Relaxed structures from a DFT study of Ta on Si's site at the Si core of the basal 90° Shockley partial in SiC (P63mc)

They can include metastable forms and reference structures, such as a clean host or a free molecule. Learned potentials proposed many of the starting structures, and made any amorphous part.

The defect in the dipole's cell (C448Si447Ta, charge +1), relaxed in r2SCAN:
896
Lattice="19.5304 -20.1947 -1.4829 17.7455 20.1947 1.5496 0 0 12.3107" pbc="T T T"
C 7.013 -2.98 -0.084
C 28.084 -2.632 -0.093
Si 5.337 -2.253 -0.104
C 19.11 -17.968 -0.037
Si 20.909 -17.344 -0.037
C 20.987 -15.45 -0.012
C 15.695 -15.418 -0.016
Si 17.469 -14.797 -0.01
Si 22.779 -14.827 -0.005
C 17.501 -12.906 0.012
C 22.815 -12.921 0.022
Si 15.737 -12.274 0.013
Si 21.042 -12.287 0.02
Si 26.389 -12.316 0.046
C 10.428 -10.416 0.023
C 15.735 -10.396 0.033
C 21.05 -10.392 0.04
Si 13.962 -9.778 0.033
Si 19.27 -9.761 0.041
Si 24.616 -9.751 0.05
C 8.647 -7.952 0.005
Si 10.419 -7.357 0.037
C 31.821 -5.322 0.02
Si 6.936 -4.853 -0.033
Si 28.156 -4.609 0.012
C 33.769 -2.812 -0.02
Si 32.023 -2.143 -0.048
C 26.398 -10.395 0.053
C 13.939 -7.901 0.051
C 19.246 -7.864 0.061
C 24.61 -7.833 0.066
C 29.972 -7.819 0.054
Si 15.693 -7.259 0.061
Si 21.016 -7.233 0.067
Si 26.391 -7.187 0.066
C 10.411 -5.508 0.062
C 15.641 -5.376 0.086
C 20.961 -5.341 0.089
C 26.369 -5.261 0.081
Si 12.137 -4.819 0.085
Si 17.386 -4.728 0.091
Si 22.726 -4.696 0.096
C 12.083 -2.934 0.133
C 17.272 -2.835 0.116
C 22.607 -2.801 0.125
Si 15.476 -2.219 0.126
Si 20.779 -2.187 0.12
Si 26.151 -2.079 0.12
C 20.57 -0.304 0.139
Si 18.762 0.323 0.13
Si 10.32 -2.407 0.156
C 15.252 -0.334 0.153
Si 13.425 0.279 0.199
Si 24.03 0.37 0.193
C 25.829 -0.226 0.294
C 9.897 -0.573 0.452
C 8.31 -0.558 1.101
C 29.671 -0.126 1.298
C 4.441 -2.876 1.447
Si 7.892 -2.391 1.442
Si 2.72 -2.213 1.449
C 2.936 -0.318 1.409
Si 4.764 0.293 1.363
Si 31.465 0.419 1.426
C 4.942 2.184 1.428
Si 6.781 2.768 1.438
Si 18.255 -17.329 1.505
C 23.659 -15.471 1.53
C 18.332 -15.44 1.526
Si 14.836 -14.773 1.527
Si 20.114 -14.811 1.531
C 14.857 -12.893 1.549
Si 7.767 -7.351 1.538
C 7.78 -5.495 1.521
C 31.134 -2.791 1.521
Si 34.691 -2.182 1.523
Ta 29.194 -2.086 1.522
C 34.89 -0.289 1.486
Si 36.696 0.336 1.498
C 31.604 2.291 1.496
Si 33.378 2.895 1.509
Si 28.164 3.026 1.52
C 6.822 4.677 1.494
C 28.178 4.869 1.539
Si 29.949 5.454 1.537
Si 10.429 10.437 1.545
C 15.802 12.31 1.529
C 21.101 12.283 1.533
Si 17.588 12.931 1.526
Si 22.873 12.887 1.534
Si 12.247 12.967 1.526
C 17.649 14.824 1.504
C 22.91 14.763 1.51
Si 14.114 15.483 1.498
Si 19.441 15.452 1.499
C 19.562 17.349 1.467
Si 17.823 17.997 1.467
C 20.152 -12.913 1.555
C 25.489 -12.945 1.577
Si 13.092 -12.27 1.55
Si 18.384 -12.282 1.555
Si 23.712 -12.297 1.567
C 13.087 -10.406 1.567
C 18.387 -10.394 1.575
C 23.723 -10.39 1.584
Si 11.312 -9.806 1.565
Si 16.612 -9.764 1.576
Si 21.939 -9.757 1.583
Si 27.291 -9.749 1.595
C 11.301 -7.946 1.576
C 16.585 -7.876 1.596
C 21.923 -7.853 1.602
C 27.294 -7.814 1.603
Si 13.052 -7.298 1.592
Si 18.347 -7.244 1.603
Si 23.698 -7.215 1.608
Si 29.078 -7.172 1.592
C 13.017 -5.425 1.62
C 18.289 -5.356 1.626
C 23.655 -5.314 1.629
C 29.09 -5.197 1.581
Si 9.542 -4.918 1.602
Si 14.749 -4.752 1.629
Si 20.045 -4.715 1.632
Si 25.428 -4.654 1.635
Si 30.959 -4.684 1.562
C 10.51 2.086 1.648
C 21.246 2.229 1.646
C 26.432 2.382 1.636
Si 12.303 2.769 1.648
Si 17.697 2.838 1.64
Si 22.982 2.878 1.645
C 12.237 4.673 1.604
C 17.613 4.726 1.611
C 22.92 4.759 1.61
Si 8.628 5.287 1.561
Si 14.02 5.331 1.604
Si 19.377 5.365 1.607
Si 24.661 5.431 1.595
C 8.636 7.221 1.555
C 13.991 7.24 1.579
C 19.339 7.257 1.583
C 24.643 7.299 1.576
C 29.954 7.32 1.558
Si 12.204 7.863 1.57
Si 17.558 7.879 1.578
Si 22.868 7.894 1.578
Si 28.179 7.923 1.561
C 12.206 9.78 1.551
C 17.551 9.771 1.557
C 22.856 9.765 1.562
Si 15.778 10.406 1.551
Si 21.089 10.396 1.555
Si 26.396 10.38 1.565
C 9.558 -3.087 1.666
C 14.649 -2.86 1.662
C 19.926 -2.822 1.657
C 25.329 -2.753 1.676
Si 12.865 -2.26 1.682
Si 18.117 -2.202 1.657
Si 23.461 -2.159 1.672
C 17.915 -0.316 1.671
C 23.212 -0.28 1.721
Si 16.101 0.309 1.683
Si 21.408 0.339 1.683
C 15.936 2.202 1.651
C 12.575 -0.377 1.764
Si 10.704 0.186 1.892
Si 26.613 0.537 1.875
Si 7.495 0.207 2.747
Si 28.838 0.567 2.824
C 5.623 -0.36 2.874
C 19.109 -17.968 3.042
Si 20.908 -17.344 3.041
Si 6.936 -4.853 3.045
C 7.013 -2.98 2.993
Si 5.337 -2.253 2.973
C 32.254 -0.258 2.979
Si 2.081 0.322 2.957
Si 34.057 0.356 3.023
C 7.687 2.106 2.967
C 2.246 2.214 2.98
C 34.214 2.243 3.047
C 29.011 2.402 3.039
Si 4.061 2.827 2.975
Si 30.776 2.951 3.044
Si 5.932 5.332 3.034
C 14.981 14.842 3.044
C 20.292 14.807 3.044
Si 22.074 15.422 3.04
Si 16.788 15.465 3.039
C 16.908 17.363 3.013
C 20.987 -15.451 3.066
C 15.691 -15.424 3.061
Si 17.466 -14.8 3.068
Si 22.779 -14.827 3.073
C 17.5 -12.908 3.09
C 22.815 -12.921 3.1
Si 15.737 -12.275 3.091
Si 21.042 -12.287 3.098
Si 26.389 -12.316 3.123
C 10.428 -10.416 3.101
C 15.735 -10.397 3.11
C 21.05 -10.392 3.118
C 26.398 -10.395 3.13
Si 13.962 -9.778 3.11
Si 19.27 -9.761 3.119
Si 24.615 -9.752 3.128
C 8.647 -7.952 3.082
C 13.939 -7.901 3.129
C 19.246 -7.865 3.139
C 24.609 -7.835 3.144
C 29.973 -7.819 3.13
Si 10.419 -7.357 3.115
Si 15.693 -7.259 3.138
Si 21.016 -7.233 3.145
Si 26.389 -7.189 3.148
C 10.411 -5.508 3.139
C 31.821 -5.321 3.11
Si 28.147 -4.605 3.149
C 33.768 -2.812 3.078
Si 32.021 -2.145 3.073
Si 9.546 2.692 3.139
C 9.528 4.627 3.118
C 14.935 4.711 3.149
C 25.546 4.828 3.134
C 30.813 4.818 3.071
Si 11.321 5.296 3.133
Si 16.708 5.353 3.145
Si 22.028 5.382 3.145
Si 27.299 5.468 3.089
C 11.31 7.222 3.111
C 16.671 7.252 3.12
C 21.995 7.266 3.121
C 27.294 7.326 3.099
Si 9.531 7.864 3.095
Si 14.885 7.872 3.115
Si 20.219 7.883 3.118
Si 25.519 7.913 3.111
C 9.536 9.791 3.084
C 14.883 9.773 3.093
C 20.208 9.767 3.098
C 25.511 9.772 3.105
Si 13.107 10.414 3.087
Si 18.439 10.403 3.092
Si 23.737 10.386 3.098
C 13.128 12.329 3.07
C 18.459 12.299 3.069
C 23.739 12.258 3.078
Si 14.924 12.943 3.065
Si 20.237 12.918 3.067
C 15.641 -5.376 3.164
C 20.96 -5.341 3.167
C 26.364 -5.267 3.164
Si 12.137 -4.819 3.162
Si 17.386 -4.728 3.169
Si 22.725 -4.696 3.176
C 12.083 -2.934 3.21
C 17.272 -2.835 3.194
C 22.606 -2.802 3.207
C 28.062 -2.642 3.191
Si 10.32 -2.407 3.234
Si 15.476 -2.219 3.203
Si 20.779 -2.188 3.199
Si 26.162 -2.083 3.242
C 15.252 -0.334 3.231
C 20.57 -0.304 3.218
Si 18.762 0.323 3.208
C 13.244 2.171 3.199
C 18.602 2.215 3.183
C 23.865 2.259 3.19
Si 15.017 2.818 3.184
Si 20.352 2.852 3.18
Si 25.567 2.969 3.174
C 20.274 4.737 3.151
Si 13.425 0.279 3.276
Si 24.036 0.371 3.274
C 25.839 -0.223 3.378
C 9.897 -0.573 3.529
C 8.311 -0.558 4.179
C 29.628 -0.198 4.381
Si 4.765 0.293 4.441
C 4.442 -2.876 4.524
Si 7.892 -2.392 4.519
Si 2.72 -2.213 4.527
C 2.936 -0.318 4.487
Si 31.423 0.39 4.506
C 4.942 2.184 4.506
Si 6.781 2.768 4.515
C 19.562 17.349 4.546
Si 17.823 17.997 4.547
C 18.014 19.893 4.519
Si 18.251 -17.331 4.582
C 23.659 -15.471 4.608
C 18.33 -15.441 4.603
Si 14.835 -14.775 4.604
Si 20.113 -14.812 4.608
C 14.857 -12.894 4.626
C 20.151 -12.913 4.632
Si 13.092 -12.27 4.628
Si 18.383 -12.283 4.633
Si 23.712 -12.297 4.645
C 13.087 -10.406 4.645
Si 11.312 -9.806 4.643
Si 7.767 -7.351 4.615
C 7.78 -5.495 4.598
Si 30.927 -4.666 4.643
C 31.001 -2.759 4.602
Si 34.692 -2.183 4.609
Si 29.205 -2.052 4.618
C 34.891 -0.29 4.567
Si 36.696 0.336 4.577
C 31.59 2.275 4.574
Si 33.367 2.885 4.588
Si 28.163 3.026 4.605
C 6.822 4.677 4.571
C 28.179 4.869 4.616
Si 8.628 5.287 4.639
Si 29.949 5.454 4.615
C 8.636 7.221 4.633
C 29.954 7.32 4.635
Si 12.204 7.863 4.648
Si 28.179 7.923 4.639
C 12.206 9.78 4.628
C 17.551 9.771 4.634
C 22.856 9.765 4.639
Si 10.429 10.436 4.622
Si 15.778 10.406 4.628
Si 21.089 10.396 4.633
Si 26.396 10.38 4.643
C 15.802 12.31 4.607
C 21.101 12.283 4.611
Si 17.588 12.931 4.604
Si 22.873 12.887 4.612
Si 12.247 12.967 4.608
C 17.649 14.824 4.583
C 22.91 14.763 4.588
Si 14.114 15.483 4.583
Si 19.441 15.452 4.577
C 25.489 -12.945 4.655
C 18.387 -10.395 4.653
C 23.723 -10.39 4.662
Si 16.612 -9.765 4.654
Si 21.939 -9.757 4.661
Si 27.29 -9.75 4.673
C 11.3 -7.946 4.654
C 16.585 -7.876 4.674
C 21.923 -7.853 4.68
C 27.293 -7.82 4.681
Si 13.052 -7.298 4.67
Si 18.347 -7.244 4.681
Si 23.699 -7.214 4.687
Si 29.078 -7.179 4.673
C 13.017 -5.425 4.697
C 18.289 -5.356 4.704
C 23.653 -5.314 4.708
C 29.091 -5.242 4.663
Si 9.542 -4.918 4.679
Si 14.748 -4.752 4.707
Si 20.045 -4.715 4.711
Si 25.426 -4.651 4.718
C 9.558 -3.087 4.744
C 14.648 -2.86 4.74
C 19.925 -2.822 4.735
Si 18.117 -2.202 4.735
C 17.915 -0.316 4.748
C 10.51 2.086 4.726
C 15.936 2.202 4.728
C 21.246 2.229 4.724
C 26.431 2.387 4.714
Si 12.303 2.769 4.725
Si 17.697 2.838 4.718
Si 22.982 2.877 4.723
C 12.237 4.673 4.682
C 17.613 4.726 4.689
C 22.92 4.76 4.687
Si 14.02 5.331 4.681
Si 19.377 5.365 4.685
Si 24.662 5.431 4.672
C 13.991 7.24 4.656
C 19.339 7.257 4.66
C 24.643 7.299 4.654
Si 17.558 7.879 4.656
Si 22.868 7.894 4.656
C 25.314 -2.752 4.767
Si 12.865 -2.26 4.759
Si 23.459 -2.158 4.756
C 12.575 -0.377 4.842
C 23.213 -0.28 4.799
Si 16.101 0.309 4.761
Si 21.409 0.339 4.76
Si 10.704 0.186 4.969
Si 26.619 0.544 4.962
Si 7.495 0.207 5.825
Si 28.832 0.552 5.886
C 5.623 -0.36 5.952
Si 2.081 0.322 6.035
C 7.687 2.106 6.045
C 19.108 -17.969 6.118
Si 20.907 -17.345 6.118
C 20.986 -15.451 6.143
C 15.691 -15.424 6.139
Si 17.465 -14.8 6.145
Si 6.936 -4.853 6.122
C 7.014 -2.98 6.071
C 33.742 -2.811 6.146
Si 5.338 -2.254 6.051
Si 31.978 -2.149 6.134
C 32.244 -0.263 6.054
Si 34.046 0.352 6.099
C 2.246 2.213 6.058
C 34.209 2.24 6.124
C 29.01 2.395 6.117
Si 4.061 2.827 6.053
Si 30.77 2.947 6.121
C 30.813 4.816 6.148
Si 5.932 5.332 6.112
C 13.129 12.328 6.149
C 18.459 12.299 6.147
Si 14.924 12.942 6.144
Si 20.237 12.918 6.145
C 14.982 14.84 6.124
C 20.292 14.807 6.121
Si 22.074 15.422 6.118
Si 16.788 15.464 6.119
C 16.909 17.363 6.094
Si 22.779 -14.827 6.151
C 17.499 -12.908 6.168
C 22.815 -12.921 6.178
Si 15.737 -12.275 6.169
Si 21.042 -12.287 6.176
Si 26.389 -12.316 6.201
C 10.428 -10.416 6.178
C 15.735 -10.397 6.188
C 21.05 -10.392 6.196
C 26.398 -10.396 6.208
Si 13.962 -9.778 6.188
Si 19.27 -9.761 6.196
Si 24.617 -9.75 6.205
C 8.647 -7.952 6.16
C 13.939 -7.901 6.207
C 19.246 -7.865 6.216
C 24.612 -7.831 6.221
C 29.974 -7.826 6.209
Si 10.419 -7.357 6.193
Si 15.693 -7.259 6.216
Si 21.016 -7.233 6.223
Si 26.395 -7.181 6.224
C 10.411 -5.508 6.217
C 15.64 -5.376 6.241
C 20.96 -5.341 6.245
C 26.378 -5.256 6.239
C 31.814 -5.317 6.182
Si 12.137 -4.819 6.24
Si 17.386 -4.728 6.247
Si 28.174 -4.581 6.2
C 28.166 -2.603 6.175
Si 9.546 2.692 6.217
C 9.529 4.627 6.196
C 14.935 4.711 6.226
C 20.274 4.737 6.228
C 25.545 4.83 6.212
Si 11.321 5.296 6.211
Si 16.708 5.353 6.222
Si 22.028 5.382 6.222
Si 27.299 5.469 6.167
C 11.31 7.221 6.188
C 16.671 7.252 6.198
C 21.995 7.266 6.199
C 27.294 7.326 6.176
Si 9.531 7.864 6.173
Si 14.885 7.872 6.192
Si 20.219 7.883 6.196
Si 25.519 7.913 6.189
C 9.537 9.79 6.161
C 14.883 9.772 6.171
C 20.208 9.767 6.175
C 25.511 9.772 6.183
Si 13.106 10.414 6.165
Si 18.439 10.403 6.169
Si 23.737 10.386 6.176
C 23.739 12.258 6.156
Si 22.725 -4.695 6.254
C 12.083 -2.934 6.288
C 17.271 -2.836 6.271
C 22.603 -2.801 6.287
Si 10.32 -2.408 6.311
Si 15.476 -2.219 6.281
Si 20.778 -2.188 6.278
Si 26.209 -2.075 6.295
C 15.251 -0.334 6.308
C 20.57 -0.304 6.295
Si 18.763 0.323 6.285
C 13.244 2.171 6.277
C 18.602 2.215 6.261
C 23.865 2.259 6.268
Si 15.017 2.818 6.262
Si 20.353 2.852 6.258
Si 25.566 2.971 6.252
Si 13.424 0.279 6.354
Si 24.039 0.371 6.351
C 25.837 -0.22 6.457
C 9.897 -0.573 6.607
C 8.311 -0.558 7.256
C 29.626 -0.194 7.455
Si 4.765 0.293 7.519
C 4.443 -2.876 7.602
Si 7.892 -2.392 7.597
Si 2.722 -2.213 7.604
C 2.937 -0.318 7.565
C 34.886 -0.291 7.642
Si 31.418 0.39 7.578
C 4.942 2.184 7.583
Si 6.781 2.768 7.593
C 6.822 4.677 7.649
C 19.563 17.349 7.624
Si 17.823 17.996 7.626
C 18.014 19.892 7.598
Si 18.251 -17.331 7.659
C 23.659 -15.471 7.686
C 18.331 -15.441 7.681
Si 14.835 -14.774 7.681
Si 20.113 -14.812 7.686
C 14.857 -12.894 7.704
C 20.151 -12.913 7.71
C 25.489 -12.945 7.732
Si 13.092 -12.27 7.705
Si 18.383 -12.283 7.71
Si 23.713 -12.296 7.722
C 13.087 -10.406 7.722
C 18.387 -10.395 7.73
C 23.724 -10.389 7.739
Si 11.312 -9.806 7.72
Si 16.612 -9.765 7.731
Si 21.94 -9.756 7.739
C 11.3 -7.946 7.732
Si 7.767 -7.351 7.693
Si 13.052 -7.298 7.748
Si 29.079 -7.175 7.746
C 7.78 -5.495 7.676
C 29.093 -5.237 7.734
Si 30.926 -4.662 7.718
C 31.002 -2.758 7.683
Si 34.68 -2.184 7.678
Si 29.214 -2.048 7.657
Si 36.692 0.335 7.653
C 31.589 2.275 7.651
Si 33.365 2.885 7.665
Si 28.165 3.025 7.678
C 28.179 4.87 7.694
Si 8.628 5.287 7.716
Si 29.949 5.453 7.692
C 8.637 7.22 7.71
C 13.992 7.24 7.734
C 19.339 7.257 7.738
C 24.643 7.3 7.732
C 29.954 7.32 7.713
Si 12.204 7.863 7.725
Si 17.558 7.879 7.734
Si 22.868 7.894 7.734
Si 28.179 7.923 7.716
C 12.207 9.778 7.706
C 17.551 9.771 7.712
C 22.856 9.765 7.717
Si 10.43 10.435 7.7
Si 15.778 10.406 7.706
Si 21.089 10.396 7.711
Si 26.396 10.38 7.72
C 15.802 12.309 7.685
C 21.101 12.282 7.688
Si 17.588 12.93 7.682
Si 22.873 12.887 7.69
Si 12.244 12.971 7.685
C 17.649 14.823 7.661
C 22.91 14.763 7.666
Si 14.105 15.484 7.658
Si 19.441 15.451 7.655
Si 27.29 -9.749 7.75
C 16.585 -7.876 7.752
C 21.924 -7.851 7.758
C 27.295 -7.818 7.758
Si 18.347 -7.244 7.758
Si 23.701 -7.212 7.763
C 13.017 -5.425 7.775
C 18.289 -5.356 7.781
C 23.659 -5.311 7.784
Si 9.542 -4.918 7.757
Si 14.748 -4.752 7.785
Si 20.044 -4.715 7.788
Si 25.436 -4.647 7.788
C 9.558 -3.087 7.822
C 14.648 -2.86 7.817
C 19.922 -2.822 7.812
C 25.342 -2.747 7.828
Si 12.865 -2.26 7.837
Si 18.115 -2.202 7.812
Si 23.472 -2.157 7.826
C 17.915 -0.316 7.825
Si 16.101 0.309 7.838
Si 21.41 0.339 7.838
C 10.51 2.086 7.803
C 15.936 2.202 7.806
C 21.246 2.229 7.801
C 26.43 2.389 7.792
Si 12.303 2.769 7.803
Si 17.697 2.838 7.796
Si 22.983 2.877 7.8
C 12.237 4.673 7.76
C 17.613 4.726 7.767
C 22.92 4.76 7.765
Si 14.02 5.331 7.759
Si 19.377 5.365 7.762
Si 24.661 5.432 7.75
C 12.575 -0.377 7.92
C 23.214 -0.28 7.876
Si 10.704 0.186 8.047
Si 26.619 0.546 8.036
Si 7.495 0.207 8.903
C 5.623 -0.36 9.029
Si 28.831 0.556 8.95
C 7.014 -2.98 9.149
Si 5.338 -2.254 9.129
C 32.242 -0.261 9.131
Si 2.081 0.322 9.112
C 7.687 2.106 9.123
C 2.246 2.213 9.135
Si 4.061 2.827 9.13
C 19.109 -17.968 9.195
Si 20.908 -17.344 9.196
C 20.987 -15.45 9.221
C 15.691 -15.423 9.217
Si 17.466 -14.8 9.223
Si 22.779 -14.827 9.228
C 17.5 -12.908 9.245
Si 15.737 -12.274 9.246
C 8.647 -7.952 9.238
Si 6.936 -4.853 9.2
C 33.744 -2.811 9.223
C 28.169 -2.603 9.223
Si 31.981 -2.148 9.202
Si 34.045 0.353 9.174
C 34.21 2.241 9.201
C 29.01 2.398 9.194
Si 30.77 2.948 9.196
C 30.813 4.817 9.226
Si 5.932 5.332 9.189
Si 27.299 5.47 9.243
C 9.536 9.789 9.239
C 14.883 9.772 9.248
Si 13.106 10.415 9.242
Si 18.439 10.402 9.247
C 13.128 12.329 9.225
C 18.459 12.298 9.225
C 23.739 12.258 9.234
Si 14.923 12.943 9.22
Si 20.237 12.917 9.223
C 14.979 14.841 9.199
C 20.293 14.806 9.199
Si 22.074 15.422 9.195
Si 16.785 15.465 9.195
C 16.902 17.363 9.168
C 22.815 -12.921 9.255
Si 21.042 -12.287 9.253
Si 26.389 -12.316 9.279
C 10.428 -10.416 9.256
C 15.735 -10.397 9.266
C 21.051 -10.391 9.273
C 26.398 -10.396 9.285
Si 13.962 -9.778 9.265
Si 19.27 -9.76 9.273
Si 24.617 -9.75 9.283
C 13.939 -7.901 9.284
C 19.246 -7.864 9.294
C 24.613 -7.83 9.299
C 29.974 -7.826 9.285
Si 10.419 -7.357 9.27
Si 15.693 -7.259 9.293
Si 21.016 -7.233 9.3
Si 26.395 -7.18 9.3
C 10.411 -5.508 9.295
C 15.64 -5.376 9.319
C 20.96 -5.341 9.321
C 26.379 -5.255 9.315
C 31.815 -5.316 9.26
Si 12.137 -4.819 9.318
Si 17.386 -4.728 9.325
Si 22.726 -4.695 9.328
Si 28.176 -4.579 9.266
C 17.271 -2.836 9.349
C 18.602 2.215 9.339
C 23.865 2.259 9.346
Si 9.546 2.692 9.294
Si 15.017 2.818 9.339
Si 20.352 2.852 9.335
Si 25.566 2.972 9.328
C 9.528 4.627 9.274
C 14.935 4.71 9.304
C 20.274 4.737 9.306
C 25.545 4.831 9.29
Si 11.321 5.296 9.289
Si 16.708 5.353 9.3
Si 22.028 5.382 9.3
C 11.311 7.221 9.266
C 16.671 7.252 9.276
C 21.995 7.267 9.276
C 27.294 7.327 9.253
Si 9.531 7.864 9.25
Si 14.885 7.872 9.27
Si 20.219 7.883 9.274
Si 25.518 7.913 9.267
C 20.208 9.766 9.253
C 25.51 9.772 9.26
Si 23.737 10.386 9.253
C 12.083 -2.934 9.366
C 22.604 -2.801 9.356
Si 10.32 -2.408 9.389
Si 15.476 -2.219 9.359
Si 20.778 -2.188 9.352
Si 26.211 -2.075 9.365
C 15.252 -0.334 9.386
C 20.569 -0.304 9.371
Si 13.424 0.279 9.432
Si 18.762 0.323 9.362
Si 24.038 0.371 9.428
C 13.244 2.171 9.355
C 25.839 -0.22 9.534
C 9.897 -0.573 9.685
C 8.311 -0.558 10.334
C 29.622 -0.188 10.529
C 2.936 -0.318 10.642
Si 4.765 0.293 10.596
Si 18.255 -17.329 10.736
C 4.442 -2.876 10.679
Si 7.892 -2.391 10.675
Si 2.72 -2.213 10.681
Si 34.693 -2.183 10.748
Si 29.222 -2.04 10.691
C 34.89 -0.289 10.717
Si 36.695 0.336 10.729
Si 31.421 0.394 10.652
C 4.942 2.184 10.661
C 31.59 2.277 10.728
Si 6.781 2.768 10.67
Si 33.368 2.886 10.741
C 6.822 4.677 10.727
C 17.649 14.823 10.736
C 22.91 14.763 10.743
Si 14.106 15.484 10.734
Si 19.441 15.451 10.732
C 19.563 17.349 10.699
Si 17.823 17.996 10.699
C 18.014 19.892 10.673
C 23.659 -15.471 10.763
C 18.332 -15.439 10.758
Si 14.837 -14.772 10.759
Si 20.115 -14.811 10.763
C 14.857 -12.893 10.781
C 20.152 -12.913 10.787
C 25.489 -12.944 10.81
Si 13.092 -12.27 10.783
Si 18.384 -12.282 10.788
Si 23.712 -12.296 10.8
C 13.087 -10.406 10.8
C 18.387 -10.394 10.808
C 23.724 -10.39 10.816
Si 11.312 -9.806 10.798
Si 16.612 -9.764 10.809
Si 21.939 -9.757 10.816
Si 27.29 -9.75 10.827
C 11.3 -7.946 10.809
C 16.585 -7.876 10.829
C 21.923 -7.852 10.835
C 27.294 -7.818 10.835
Si 7.767 -7.351 10.77
Si 13.052 -7.298 10.825
Si 18.347 -7.244 10.836
Si 23.699 -7.214 10.84
Si 29.079 -7.179 10.82
C 7.78 -5.495 10.754
C 29.093 -5.239 10.806
Si 9.542 -4.918 10.835
Si 30.929 -4.664 10.794
C 31.007 -2.756 10.763
Si 28.164 3.03 10.75
C 12.237 4.673 10.837
C 17.613 4.726 10.844
C 22.92 4.76 10.843
C 28.178 4.872 10.771
Si 8.628 5.287 10.794
Si 14.02 5.331 10.837
Si 19.377 5.365 10.84
Si 24.661 5.431 10.828
Si 29.949 5.455 10.769
C 8.636 7.221 10.788
C 13.992 7.24 10.812
C 19.339 7.257 10.816
C 24.643 7.299 10.81
C 29.954 7.321 10.791
Si 12.204 7.863 10.803
Si 17.558 7.879 10.811
Si 22.868 7.894 10.812
Si 28.179 7.923 10.794
C 12.207 9.778 10.783
C 17.551 9.77 10.79
C 22.856 9.765 10.795
Si 10.43 10.435 10.777
Si 15.778 10.406 10.783
Si 21.089 10.396 10.788
Si 26.396 10.38 10.798
C 15.802 12.309 10.762
C 21.101 12.282 10.766
Si 17.588 12.93 10.759
Si 22.873 12.887 10.767
Si 12.244 12.972 10.761
C 13.017 -5.425 10.853
C 18.289 -5.356 10.859
C 23.655 -5.314 10.861
Si 14.748 -4.752 10.863
Si 20.045 -4.715 10.865
Si 25.428 -4.651 10.86
C 9.558 -3.087 10.899
C 14.648 -2.86 10.895
C 19.925 -2.822 10.889
C 25.317 -2.751 10.89
Si 12.865 -2.26 10.915
Si 18.117 -2.201 10.889
Si 23.458 -2.158 10.897
C 17.915 -0.316 10.903
Si 16.101 0.309 10.916
Si 21.407 0.34 10.914
C 10.51 2.086 10.881
C 15.936 2.202 10.883
C 21.246 2.229 10.879
C 26.431 2.388 10.87
Si 12.303 2.769 10.881
Si 17.697 2.838 10.873
Si 22.982 2.878 10.877
C 12.575 -0.377 10.997
C 23.209 -0.28 10.951
Si 10.704 0.186 11.125
Si 26.611 0.546 11.113
Si 7.495 0.207 11.98
Si 28.828 0.577 12.016
C 5.623 -0.36 12.107
C 32.251 -0.258 12.206
Si 2.081 0.322 12.189
C 7.687 2.106 12.2
C 2.246 2.214 12.213
Si 4.061 2.827 12.208
C 16.91 17.363 12.242
Si 34.056 0.357 12.25
C 34.214 2.243 12.278
C 29.012 2.408 12.268
Si 30.775 2.953 12.273
C 30.815 4.82 12.303
Si 5.932 5.332 12.267
Si 27.299 5.469 12.322
C 11.31 7.221 12.344
C 27.294 7.326 12.332
Si 9.531 7.864 12.328
Si 14.885 7.872 12.347
Si 25.519 7.913 12.345
C 9.537 9.791 12.317
C 14.883 9.772 12.326
C 20.208 9.767 12.331
C 25.511 9.772 12.338
Si 13.107 10.414 12.319
Si 18.439 10.403 12.325
Si 23.737 10.386 12.331
C 13.129 12.327 12.301
C 18.459 12.299 12.302
C 23.739 12.258 12.312
Si 14.925 12.942 12.297
Si 20.237 12.918 12.3
C 14.982 14.84 12.275
C 20.292 14.807 12.276
Si 22.074 15.422 12.273
Si 16.788 15.464 12.271
C 13.244 2.171 12.432
C 18.602 2.215 12.416
C 23.864 2.259 12.423
Si 9.546 2.692 12.372
Si 15.017 2.818 12.417
Si 20.352 2.852 12.413
Si 25.566 2.97 12.407
C 9.528 4.627 12.351
C 14.935 4.71 12.382
C 20.274 4.737 12.384
C 25.545 4.829 12.368
Si 11.321 5.296 12.366
Si 16.708 5.353 12.378
Si 22.028 5.382 12.378
C 16.671 7.252 12.353
C 21.995 7.266 12.354
Si 20.219 7.883 12.351
C 18.014 19.893 13.751
